Simulation summary

COSe (space group R3m), +1.5% biaxial strain in the (10-10) plane by GLLB-SC (remark: doubtful) => electron effective mass m* 3.11 m_0
LuBiK2F8 (space group P4/mmm) by r2SCANh => computed E_g 5.37 eV